DFT results

| formula | space group | system | functional | remark | theoretical Eg [eV] | experiment |
|---|---|---|---|---|---|---|
| Mg-Nb-Au compound Mg3NbAu4 | P4/mmm | +2% (001) biaxial strain | HSE06 | - | 0.0 | - |
| titanium vanadium oxide TiVO3 | Pm-3m | - | AM05+U+SOC | not the ground state | 0.0 | - |
| CI5NS2 | P-1 | - | CAM-B3LYP | - | 5.6 | - |
| C11H15CuCl2N2O2 | P1 | external pressure of 4 GPa | r2SCAN+D3(BJ) | - | 0.7 | - |
| indium scandium nitride In2ScN3 | P3m1 | - | rSCAN | - | 1.0 | - |
| ordered In0.5Al0.5Te | Pnma | - | HSEsol | - | 0.2 | - |
| Ta-Nb compound Ta5Nb4 | I4/mmm | - | v2-sregTM | - | 0.0 | - |
| CdZn3S3Se | Cm | - | N12 | - | 1.8 | - |
| manganese cobalt silicide Mn2CoSi | I4/mmm | - | r2SCAN | doubtful | 0.0 | - |
| Ce-Ni-Cd compound CeNiCd | P-62m | - | HSE06 | - | 0.0 | - |
| C14H6Mn2O6 | P-1 | at 6 GPa | DD-r2SCANH | - | 5.1 | - |
| C6Cl4O2 | P2_1/c | +0.75% (001) biaxial strain | GW (G0W0@r2SCAN) | - | 4.2 | - |
| hafnium lead oxide Hf3PbO | Cmcm | - | v2-sregTM | - | 0.0 | - |
| Pb2AlNbO6 | Fm-3m | +1.2% uniaxial strain along [110] | DD-RSH-CAM | - | 4.4 | - |
| delta-tungsten carbide | - | under uniaxial strain of +1.2% in the [1-100] direction | r2SCAN+SOC | - | 0.0 | unstrained WC (P-6m2): band gap = 0 eV (a metal, no gap) |
| ordered Al0.5Ga0.5N | R-3m | - | ωB97X | - | 8.7 | - |
| Cu2GeHgTe4 | Aem2 | - | r2SCAN | - | 0.0 | - |
| potassium cyanide (KCN) | R3m | external pressure of 20 GPa | LDA | - | 3.3 | - |
| K4Ta3NbO12 | Im-3m | - | LDA | - | 1.9 | - |
| nickel aluminum antimonide Ni12AlSb3 | P4/mmm | constrained to the Ni12AlAs3 lattice | HSE06 | - | 0.0 | - |
| barium gadolinium sulfide BaGd2S3 | C2/m | constrained to the BaGd2Se3 lattice | HISS | - | 0.0 | - |
| AgCd2Cu3Se4Si2Te4 | C2 | - | HSE06 | - | 1.1 | - |
| Li6N8NbSr4Ta | C2 | - | LC-ωPBE | - | 8.8 | - |
| C8H8Br4 | P2_1/c | +0.75% (001) biaxial strain | TPSSh | - | 4.3 | - |